* Al₂GeS (#122): TASK theoretical E_gap 2.0 eV